[rVV10] K₂Rh₂SSe₃ (Cm, No. 8) (remark: doubtful: it includes the strain energy of another functional's geometry): ΔHf = -0.73 eV/atom
[r2SCAN] Ga4N3As (Cm), Pb substituting for Ga (next to 3 N), 1 in 16: lattice constant a = 12.62 Å, b lattice parameter = 3.443 Å, lattice parameter c = 5.898 Å, average distance from the dopant site to its 3 nearest neighbors = 2.272 Å, relative change in mean atomic volume = 3.282 %